Computed values

| crystal | symmetry | system | theory | remark | isotropic ⁹¹Zr hyperfine coupling a [MHz] |
|---|---|---|---|---|---|
| monoclinic zirconia | - | complex of Si at the Zr position and Si at the Zr position, charge -1, spin 1/2, about C1 symmetry, nucleus: Zr with 7 O at 2.08 to 2.46 Å, with the most spin | PBEsol on HSE06 geometries | hardly checked against measurements for such a metal; this charge is never the stable one; much of the isotropic part may be the PAW potential's error; the isotropic part is numerically unsure by about 3 MHz; the orbital term is left out, and may be large; the isotropic part lacks core polarization | 35.5 |
| HfZrO4 | Pc | C on O's site next to Mg on Hf's site, polar orthorhombic phase, Hf and Zr in alternate (001) planes, charge -1, spin 1/2, on the O site with 2 Hf and 1 Zr at a mean 2.11 Å, about C1 symmetry, nucleus: Zr with 6 O at 2.06 to 2.44 Å and 1 C at 2.31 Å, 2.31 Å from the atom with the most spin | PBEsol on HSE06 geometries | the isotropic part is numerically unsure by about 3 MHz; the isotropic part lacks core polarization | -58.5 |
| monoclinic hafnium oxide | P2_1/c | complex of Zr at the Hf position and Ti at the Hf position, charge -1, spin 1/2, about C1 symmetry, nucleus: Zr with 7 O at 2.03 to 2.29 Å, part of the defect, 3.85 Å from the atom with the most spin | DD-PBE0 on HSE06 geometries | hardly checked against measurements for such a metal; the isotropic part is numerically unsure by about 3 MHz; the isotropic part lacks core polarization | 0.00 |